DFT results

1. wurtzite ZnO (space group P63mc), Mg on Zn's site next to a vacancy of Zn, charge 0, spin 1, about C1 symmetry, nucleus: O with 3 Zn at 2.00 to 2.01 Å, 3.66 Å from the atom with the most spin: DD-PBE0 on HSE06 geometries isotropic ¹⁷O hyperfine coupling a -26.0 MHz, axial ¹⁷O hyperfine coupling b (A∥ = a + 2b) -61.2 MHz, quadrupole coupling eQVzz/h of ¹⁷O -12.7 MHz, net spin on the atom (in its Voronoi cell) 0.832 electrons